Calculated properties

Compound & Symmetry & System & Method & Theoretical direct gap E$_{g}$,dir [eV] \\
\hline
rhombohedral SrZnC$_{2}$O$_{6}$ & R$\bar{3}$ & +1.5% (10$\bar{1}$0) biaxial strain & DD-PBE0 & 8.706 \\